According to LDA, Co4Ag5Sn3 in P3m1 has a magnetic moment of 0.32 μB per atom.

According to PBEsol, monoclinic CoFe(010) in P2_1/m (film 16.0 angstroms in thickness) has a magnetic moment of 2.23 μB per atom.

According to PBEsol, monoclinic Pt2Co3Ni3 in C2/m (remark: doubtful) has a magnetic moment of 0.98 μB per atom.

According to LDA, MnFeO2 in I41/amd has a magnetic moment of 2.08 μB per atom.

According to PBE, the (11-20) surface of FePd in R-3m (4.1 Å film) has a magnetic moment of 1.70 μB per atom.

At the PBE level, cubic FePtNi6 in Fm-3m shows a magnetic moment of 0.86 μB per atom.

At the LDA level, the (100) surface of FeCoNi in C2/m (5.9 Å film) (remark: doubtful) shows a magnetic moment of 1.26 μB per atom.

At the PBE level, hcp nickel(0001) (film 14.1 angstroms in thickness) shows a magnetic moment of 0.63 μB per atom.